Simulation summary

LaCuAl4Ge2 (space group R-3m)
functional: AM05
mean density of states in a window of roughly ±0.2 eV centred on EF: 0.202 states/eV per atom